Calculated properties

compound & symmetry & case & method & theoretical direct gap Eg,dir [eV] & expt. \\
\hline
(100) Cs2RbI3 surface & Immm & 8.0 Å film & DFT-PBEsol & 3.283 & - \\
(100) TlHfS2Cl surface & P2_1/m & 16.0 Å film & DFT-HSE06 & 2.508 & - \\
K3BiO4 & P-1 & (110) surface, 7.6 Å film & DFT-HSE06 & 2.820 & - \\
Na2CN2 & C2/m & (100) surface, 9.5 Å film & rev-vdW-DF2 & 2.317 & - \\
(110) Al2O3 surface & C2/c & 9.3 Å film & DFT-HSE06 & 5.524 & bulk Al2O3 (α, R-3c): band gap = 8.7 eV (single crystal) \\
(11-20) MgCd2Zn2Se5 surface & R3m & 8.3 Å film & HSE03 & 2.464 & - \\